Calculations on tetragonal Sn₃SiS₈ (P-4) with PBEsol yield a bulk modulus K of 16 GPa.
Calculations on rhombohedral Hf₂V₃Ni (R-3m) with PBEsol yield a bulk modulus K of 171 GPa.
Calculations on SrMg2Cu (R3m) with PBEsol yield a bulk modulus K of 30 GPa.
With PBEsol, we obtain for rhombohedral Ti₂GaC (R3m) a bulk modulus K of 149 GPa.